Calculated properties

(10-14) facet of NiCl2, reaction Ni* + TMEDA(g) → Ni(TMEDA)* (TMEDA = tetramethylethylenediamine) at a top Ni atom (originally bonded to 5 Cl), periodic surface cell, 1.44 nm² in area by rev-vdW-DF2//r²SCAN+rVV10 (remark: not checked against measurements) -> reaction energy of ligand uptake -1.66 eV
hexagonal TaSi2 [P6_222], migration of a lattice Ta atom into a neighboring V_Ta site, hop length 3.24 Å, hop vector (0.5, 0, -0.33) in units of the lattice vectors a, b, c by PBEsol + a wind-force scattering model (remark: the same calculation in r2SCAN missed its lab check; its sign is often wrong in transition metals) -> electromigration wind-force coefficient K, Z*_wind × ρ, with j parallel to the jump vector (negative = force in the direction of electron flow) -400 μΩ·cm
clean Mo(110), reaction GaMe3 → C3H8Ga* + H* (by C-H scission; GaMe3 = trimethylgallium), 1.12 nm² of surface per supercell by r²SCAN+rVV10 -> d_TS(C–H) of the bond cleaved in the reaction 1.64 Å, lower bound for the imaginary normal-mode frequency of the first-order saddle point 874 cm^-1
P42/nmc-phase HfO2 whose cation sites are 6.25% La and whose O sites are 1.56% vacant, the vacancies compensating the dopant, polar-phase (001) in-plane lattice, ε_∥ = -3%, this phase in its lowest-energy epitaxial orientation, single quasirandom Hf30La2O63 supercell by r²SCAN+rVV10 (remark: not checked against measurements; the tetragonal cell is distorted, and is tetragonal only on average) -> average high-frequency dielectric constant ε_∞ 4.76
polar orthorhombic (Pca21) ZrO2, (001)-oriented film, -2% biaxial strain by G0W0@r²SCAN on r²SCAN+rVV10 geometries (remark: not checked against measurements) -> calculated band gap E_g 5.78 eV
alpha-quartz SiO2 [P3221], vanadium (V, which isn't a vacancy) on Si's site, charge -1, spin 1, about C2 symmetry, nucleus: O with 2 Si at 1.60 to 1.63 Å, 3.56 Å from the atom with the most spin, mean of 4 alike by r²SCAN on HSE06 geometries -> C_Q(¹⁷O) -5.18 MHz, spin-up minus spin-down electron count in the atom's Voronoi cell 0.000 electrons
interstitial H near the interface of amorphous HfO2 on amorphous InGaZnO4, 1.8 Å into the amorphous HfO2 from interface 1, bonded to 1 O at charge +1, bonded to 1 In + 1 Zn at charge -1, Fermi level at the VBM of amorphous InGaZnO4, against H2 molecules by HISS (remark: one site in one model; its depth differs with its charge; not checked against measurements) -> ΔE_f, charge state -1 5.07 eV
B_Al–Sc_Al complex at a (11-20)-oriented 180° domain wall in wurtzite-phase AlN, IDB in the armchair configuration, complex in the 0 charge state occupying (0.333, 0.667, 0) and (-0.333, 0.333, -0.5) of the nonpolar parent structure, one every 107 Å² of wall, wall moves with no bowing or kinks allowed by r²SCAN+rVV10 (remark: not checked against measurements) -> overall DW propagation barrier across the defect site (easier direction) 2.135 eV, overall activation energy for the domain wall to cross the defect, harder direction 2.244 eV, total barrier to moving the same area of domain wall with no defect present 2.042 eV
amorphous indium gallium zinc oxide with an atomic ratio of In:Ga:Zn = 1:4:1, Ga atom (bonded to 5 O; to 4 O without the defect; 2.88 Å from the defect) at interstitial H (charge -1; as H on metal; nearest metals Ga at 1.6 Å, Ga at 2.9 Å, Ga at 3.1 Å, In at 3.2 Å and In at 3.2 Å) by r2SCAN (remark: not checked against measurements; a learned potential made the glass; usually not the lowest form at this charge; includes a lasting rearrangement of the glass; without the cell's charged background, about 0.2 eV higher per unit of positive charge; with the core hole its sign may differ) -> initial-state Ga 1s core-level binding energy shift relative to the Ga average in the defect-free film 0.25 eV, defect-induced initial-state shift in the Ga 1s binding energy of the same atom 0.04 eV
amorphous InGaZnO4 with a surface OH density of 6.9 nm⁻², surface Ga atom (bonded to 5 O; 4.3 Å below the adsorbate-free surface's top heavy atom) beside intact adsorbed SiF4, 0.86 nm⁻² coverage by r²SCAN on r²SCAN+rVV10 geometries (remark: one small patch, and a learned potential made the glass; the surface is metastable, as it has a lower form; a bond of the surface opens) -> ground-state Bader charge of Ga 1.92 e, Bader charge of Ga with the core hole (hole charge included) 2.30 e
gaseous HfH3⁻, singlet, anion of: hafnium trihydride by ωB97X-D3(BJ) (remark: a ground state's spin is unsure) -> center-to-ligand Hf-H separation 1.919 Å, θ_H-Hf-H 120 degrees
wurtzite AlN with Ca on 4.17% of the cation sites and Sn on 4.17% of the cation sites, stress-free, one quasi-random Al44Ca2Sn2N48 cell by PBEsol (remark: the same calculation in r2SCAN+rVV10 missed its lab check) -> kt² 8.1 %
gaseous OsF5, name: osmium pentafluoride by ωB97X-D3(BJ) -> zero-point vibrational energy 0.304 eV, lowest vibrational frequency in the harmonic approximation 112 cm^-1, max. harmonic vib. freq. 764 cm^-1
β-Si3N4(0001) with 6.0 NH2 and 6.0 NH per nm², band of the Si-N stretch of NH2 bonded to Si (mixed with the motion of the slab's own bonds; one mode per cell) at the reacting site before the step N-H* + SiH3(NiPr2) → N-SiH3* + HNiPr2, 1.5 nm² cell by r²SCAN+rVV10 -> d_avg of the bonds involved in the stretching mode 1.728 Å, longitudinal Cartesian force constant between the bonded atoms 20.2 eV/Å², relative contribution of the named vibration to the band 67 %
the 180° domain wall on (21-30) in wurtzite SiC, an IDB* with a kink every 2½ cells, whose step moves those kinks, at -2% biaxial strain across the polar axis by PBEsol (remark: not checked against measurements) -> domain-wall energy 594.6 mJ/m², ΔE‡ for a one-step displacement of the whole domain wall, per wall area 397.9 mJ/m², ΔP across the domain wall 400.1 μC cm⁻²
hexagonal AlTa2C [P6_3/mmc], H at a vacancy trap on the C sublattice by RPBE on rescaled r²SCAN geometries (remark: not checked against measurements) -> log10 of the vacancy-to-host-atom ratio at which half of the hydrogen is trapped at 100 °C -12.7, log10 of the vacancy-to-host-atom ratio at which half of the hydrogen is trapped at 400 °C -7.2, log10 of the vacancy-to-host-atom ratio at which half of the hydrogen is trapped at 800 °C -4.6
InP (F-43m) with O replacing 3.7% of the P atoms (7.3×10²⁰ cm⁻³), neutral dopants in a periodic supercell, lattice constants fixed at the undoped r2SCAN+rVV10 values, without SOC by LAK on r²SCAN geometries (remark: not checked against measurements; its carriers are neither clearly free nor bound) -> E_V(doped) − E_V(undoped) with the host cores aligned -0.053 eV, spectral weight retained by the valence band edge 93 %, O share of the VB edge 0.8 %
gas-phase reaction Mg(OSiMe3)2 → Mg(OSiMe3) + OSiMe3 by r²SCAN-D4//PBE0-D3(BJ) (remark: not checked against measurements) -> bond dissociation enthalpy, ΔH_298 451.8 kJ/mol
polar orthorhombic (Pca21) ZrO2 with Sc on 12.5% of the cation sites and compensating vacancies on 3.12% of the O sites, fully relaxed, one Zr28Sc4O62 special quasirandom structure (SQS), single-domain, x_1 along the long axis and x_3 along P, with P referenced to fluorite by PBEsol (remark: not checked against measurements) -> piezoelectric modulus e31 1.57 C m⁻², piezoelectric modulus e32 -1.45 C m⁻², piezoelectric modulus e15 0.08 C m⁻², piezoelectric modulus e24 0.92 C m⁻²
an O vacancy holding one H in amorphous Ga-Zn oxide (Ga:Zn = 5:1), charge -1, with H bonded to Ga at 1.63 Å, Ga at 1.81 Å, and 2.31 Å from the nearest O by r2SCAN (remark: a learned potential made the glass; this method's wavenumbers just missed their lab check) -> ω_max of H (harmonic) 1634 cm^-1, Bader charge of the hydrogen atom -0.45 e
AlCl adsorbed on the Al/Ir-terminated IrAl(110) surface by RPBE//rev-vdW-DF2 (remark: the same calculation in rev-vdW-DF2 missed its lab check on binding energies) -> harmonic ΔG_ads at 200 °C, 10 Pa -1.78 eV, harmonic ΔG_ads at 300 °C, 10 Pa -1.54 eV, harmonic ΔG_ads at 400 °C, 10 Pa -1.31 eV
OH-terminated amorphous HfO2 (6.7 OH nm⁻²), reaction O-H* + HfCp(NMe2)3 → O-Hf(C5H5)(NMe2)2* + HNMe2 (HfCp(NMe2)3 = (cyclopentadienyl)tris(dimethylamido)hafnium) at a full inhibitor layer of methanesulfonic acid (bound by MeSO3H + OH* → CH3SO3* + H2O; 4.2 per nm²), supercell area 1.19 nm², p_gas = 10 Pa by transition-state theory on ωB97M-V//r²SCAN+rVV10 (remark: not checked against measurements; a higher saddle may lie on the way; an unconfirmed saddle; one patch of a glass that a learned potential made; with estimated vibrations) -> lg(k/s⁻¹) for the reaction starting from the adsorbed state, 250 °C -15.8
HF-mediated Si–N bond breaking with H3O⁺ participation in the SiF3-NH2 cluster model of SiN_x in aqueous media, 3 further explicit waters, etchant at 1 mol/L, its parts already together, a second alternative to the lowest path found, associative path by LC-ωPBE-D3(BJ)/SMD//B3LYP-D4 (remark: this method missed its lab check; rough, as a constrained structure stands in for a saddle; ωB97M-V's Si-N barriers are far below those from measured etch rates) -> Gibbs energy of activation at 25 °C taken as the largest increase from the reactants or any preceding minimum 80.8 kJ/mol
NiAs-type BiNi, r2SCAN-optimized geometry by HSE06 + Boltzmann transport with a constant mean free path (remark: not checked against measurements) -> transverse orbital magnetoresistance Δρ/ρ at Bλ = 100 T nm (averaged over three axes) 0.91 %, transverse orbital magnetoresistance Δρ/ρ at Bλ = 1000 T nm (averaged over three axes) 28 %, orbital contribution to the longitudinal magnetoresistance at Bλ = 100 T nm, averaged over x, y and z 0.48 %, orbital contribution to the longitudinal magnetoresistance at Bλ = 1000 T nm, averaged over x, y and z 13 %